We ran r²SCAN+rVV10 on Ba4N2Br (space group No. 166) and found that its mass that the first step takes up as Mg is 5.5 %. We ran r2SCAN on CsC9 (space group No. 191) and found that its mass that the first step takes up as Mg is 6.7 %.